PBEsol run on WVO4 (space group Pmn21), (100) surface, 7.0 Å film (remark: doubtful) finished: density of states within about 0.2 eV of the Fermi level = 0.451 states/eV per atom, spin polarisation near the Fermi level = 19.57 %, largest spin moment on one atom = 1.074 μB
r2SCAN run on tetragonal BaIr2GaSn(1 0 0) (space group No. 129), 4.4 Å film (remark: doubtful) finished: density of states within about 0.2 eV of the Fermi level = 0.427 states/eV per atom
r2SCAN run on tetragonal Sc5SnBi4(1 0 0) (space group No. 87), 9.4 Å film finished: density of states within about 0.2 eV of the Fermi level = 0.448 states/eV per atom
BEEF-vdW run on orthorhombic ScGaAl(0 1 0) (space group No. 62), 8.1 Å film finished: density of states within about 0.2 eV of the Fermi level = 0.671 states/eV per atom
PBEsol run on tetragonal Ni2TlSe2(1 0 1) (space group No. 139), 3.7 Å film finished: density of states within about 0.2 eV of the Fermi level = 0.782 states/eV per atom
MVS run on Y3PTe2, thin (10-10)-oriented layer, about 11 Å thick (on the ordered crystal's own axes), with S for the outermost Te finished: density of states within about 0.2 eV of the Fermi level = 0.505 states/eV per atom
LDA run on tetragonal BaCuAlSi2 (space group No. 119) finished: density of states within about 0.2 eV of the Fermi level = 0.252 states/eV per atom
PBEsol run on tetragonal YScAgCu(1 1 0) (space group No. 99), 9.5 Å film finished: density of states within about 0.2 eV of the Fermi level = 0.895 states/eV per atom